formula & symmetry & case & theory & remark & electron affinity [eV] \\
\hline
BiGaCS & R3m & 2D sheet, 1-layer & PBE+D3(BJ) & doubtful & 4.48 \\